Computed values

monoclinic HfO2 in P21/c, Sn on Hf's site next to Ti on Hf's site, charge 0 | r²SCAN | Bader charge of O (one atom 3.1 Å from the defect's centre) -1.34 e | Bader charge of Hf (one atom 3.2 Å from the defect's centre) 2.65 e | Bader charge of O (mean over 2 atoms 3.3 Å from the defect's centre) -1.33 e | Bader charge of O (one atom 3.8 Å from the defect's centre) -1.32 e | Bader charge of O (one atom 4.0 Å from the defect's centre) -1.34 e | Bader charge of Hf (one atom 4.4 Å from the defect's centre) 2.65 e